First-principles data

1. Ca2MgO3 in Immm: evGW0@r2SCAN computed Eg (direct) 6.593 eV